Computed values

Task: estimate the HSE06 result for a missing Ga atom next to an Al-on-Ga substitution (v$_\text{Ga}$–Al$_\text{Ga}$) in GaN (charge -2, spin 1/2, about C1 symmetry, nucleus: Ga with 4 N at 1.92 to 1.95 Å, 1.93 Å from the atom with the most spin).
Answer: nuclear quadrupole coupling constant (NQCC) of gallium-69 -14.4 MHz, η$_Q$ 0.54, Voronoi spin population of the atom -0.003 electrons, l = 0 projected spin population in the atom's PAW sphere -0.005 electrons, spin-up minus spin-down p occupation in the atom's PAW sphere -0.011 electrons and d-orbital spin population in the atom's PAW sphere 0.011 electrons